DFT results

hexagonal La2O3 in P-3m1, Hf on La's site next to Sr on La's site, charge +1, spin 1/2, about C1 symmetry by DD-PBE0 on HSE06 geometries (remark: a lower, rearranged state exists) → total spin population on the Hf atoms -0.01 electrons, total spin population on the La atoms -0.01 electrons, total spin population on the O atoms 1.02 electrons, total spin population on the Sr atoms 0.00 electrons
free-standing 2H-MoS2 monolayer with an adsorbed Ga atom by hybrid DFT (HSE06) (remark: depends on the cell's size; such values missed their lab check) → (+/0) charge transition level above the VBM 1.71 eV, (+/0) charge transition level below the CBM 0.51 eV, position of the +1/0 defect transition level relative to E_vac -4.67 eV
gas-phase ligand exchange between TiH2F2 and AlH3 to form TiH3F and AlH2F by ωB97X-D3(BJ) → reaction entropy change ΔS at 298 K and a pressure of 1 bar 8.4 J/(mol K), zero-point vibrational energy contribution to the heat of reaction -0.3 kJ/mol
Pt-doped Σ13 (431)[-111] symmetric tilt grain boundary in bcc Mo, most stable site, one solute atom per 1.01 nm² by DFT (r2SCAN) → solute-to-nearest-Mo distance for the Pt solute 2.53 angstrom, Pt solute charge from Bader analysis -1.48 e, Voronoi volume of the Pt solute 15.9 Å3
normal Ge-Ge bond near the interface between nitrided GeO2 and Ge(001), 0.1 Å into the amorphous GeO2 from interface 2, at a site bonded to 3 Ge + 1 O by DFT (r2SCAN) (remark: one site in one model; one charge is only metastable; the same calculation in HSE06 missed its lab check) → 0/-2 trap level above the germanium valence band edge 0.96 eV
Cu(iPr-amd) adsorbed on Cu(111), iPr-amd: N,N'-diisopropylacetamidinate by detailed balance with unit sticking on rev-vdW-DF2 (remark: this method missed its lab check on binding energies) → log10 k_des(400 °C) in s⁻¹ -2.4
gas-phase dissociative ionization e⁻ + SeMe(NiPr2) → Se(NiPr2)⁺ + CH3 + 2 e⁻ by B2GP-PLYP-D3(BJ)//ωB97X-D3(BJ) (remark: not checked against measurements) → thermodynamic threshold energy at 0 K 9.22 eV
the aqueous cleavage of the Si-N bond of Si(NH2)3-NH2 (a cluster model of silicon nitride) by OH⁻, 1 further explicit water, etchant at 1 mol/L, associative path by PBE0-D3(BJ)/SMD//B3LYP-D4 (remark: this method missed its lab check; with so few waters the separated reactants lie too high, so the etchant seems too reactive) → first transition-state free energy referenced to the reactants at infinite separation (silicon–oxygen bond formation, 25 °C) 67.8 kJ/mol, free energy of intermediate 1 (adduct) at 25 °C with respect to the separated reactants 36.6 kJ/mol, second-intermediate free energy referenced to the free reactants (adduct, 25 °C) 26.9 kJ/mol, Gibbs free energy change for forming the third intermediate (adduct) from the isolated reactants at 25 °C 25.3 kJ/mol, relative Gibbs energy of TS3 (Si-N scission, 25 °C, separated reactants = 0) 37.8 kJ/mol, Gibbs free energy change from the separated reactants to the product complex at 25 °C -33.5 kJ/mol
boron nitride (BN) in F-43m, substitutional manganese impurity at the boron site, charge -1, spin 5/2, about Td symmetry, nucleus: N with 3 B at 1.50 Å and 1 Mn at 1.86 Å, 1.86 Å from the atom with the most spin, mean of 4 alike by r2SCAN on HSE06 geometries → ¹⁴N quadrupole coupling constant e²qQ/h -2.65 MHz, atomic spin population (Voronoi partitioning) 0.105 electrons
a single In adatom at an A step (with a square microfacet) of Ru(0001) by DFT-PBEsol (remark: the same calculation in r2SCAN+rVV10 missed its lab check on metal adatoms) → E_ads(step foot) relative to the gas-phase atom (negative = exothermic) -4.463 eV
tungsten monocarbide (WC) in P-6m2, WC-type structure, under a constant hydrostatic pressure of 4 GPa, in shear on (0001) along [1-100], other stresses relaxed, stress and strain counted from the hydrostatic state by DFT-PBEsol → shear force per unit deformed area at 1.4% shear strain 4.62 GPa, shear force per unit deformed area at 3.5% shear strain 11.5 GPa, shear force per unit deformed area at 7% shear strain 22.3 GPa, shear force per unit deformed area at 10.5% shear strain 31.7 GPa, shear force per unit deformed area at 14% shear strain 37.4 GPa, shear force per unit deformed area at 15.8% shear strain 38.3 GPa
water-induced Ge–Ge bond scission in the Ge(GeH3)(OH)2-GeH3 cluster model of germanium in aqueous solution, no further explicit waters, etchant at 1 mol/L, direct path with no adduct by PBE0-D3(BJ)/SMD//B3LYP-D4 (remark: this method missed its lab check; the change with temperature is unreliable; ωB97M-V's barriers for Ge and SiGe are far above those from measured etch rates) → log10 k (Eyring, per bond, k in s⁻¹, 80 °C, pure water) -12.0, log10 k (Eyring, per bond, k in s⁻¹, 160 °C, pure water) -8.2